Within ωB97X-D3(BJ), the gas-phase silylation Co(acac)2 + SiH₂Cl₂ → Co(SiHCl₂)(acac) + Hacac (Hacac: acetylacetone (enol), acac: acetylacetonate) is found to have a Co–Si internuclear separation for the new bond in the first-listed product of 2.38 Å, a Mayer bond order of the first product's new cobalt–silicon bond of 0.94, a net atomic charge of Co in the first product by Hirshfeld partitioning of 0.38 e, a length of the new hydrogen–oxygen bond in the second reaction product of 1.01 Å and a Mayer bond order of the new H-O bond in the second product of 0.86.